Compound; System; Functional; Remark; Result
gaseous HfH(vinyl)3; name: hydridotrivinylhafnium; ωB97X-D3(BJ); -; "r(Hf-H) (center to ligand) 1.892 Å; r(Hf-C) (center to ligand) 2.176 Å; C–Hf–C valence angle 105 °; C–Hf–H valence angle 114 °"
OH-terminated α-cristobalite SiO2(101) bearing 4.9 single Si–OH groups per square nanometer; "O atom (in a molecule with no bond to the surface; bonded to H and C; accepting an H bond from O, donating an H bond to O) of intact adsorbed 2,2,6,6-tetramethyl-3,5-heptanedione (enol), surface coverage 0.61 nm⁻²"; HSE06 ΔSCF on r2SCAN+rVV10 geometries; its lab check passed, but had no case like this; "binding energy E_b of the oxygen 1s level with respect to the vacuum level of the surface without adsorbates (calibrated to one measured line) 539.02 eV; O 1s binding energy shift relative to the substrate peak 1.07 eV"